First-principles data

We ran transition-state theory on rev-vdW-DF2//r2SCAN+rVV10 (no better than guessing on published processes) on the initial uptake of HfCl4 after the inhibitor diethyl disulfide (100 Pa; a layer with a one-molecule gap in each cell wherever it stays) on bare Ru(0001) vs. a-HfO2 (6.7 OH/nm²) (precursor partial pressure 10 Pa) (remark: this method missed its lab check on sticking probabilities; first steps on ideal surfaces, not a film's selectivity; one patch of a glass that a learned potential made; this approach missed its lab check on selectivity; uptake on HfO2 may be too high; uptake on Ru(0001) is rough) and found that its base-10 logarithm of the uptake rate on Ru(0001) relative to HfO2 at 150 °C is 0.0, its base-10 logarithm of the uptake rate on Ru(0001) relative to HfO2 at 250 °C is 0.0 and its base-10 logarithm of the uptake rate on Ru(0001) relative to HfO2 at 350 °C is 0.0.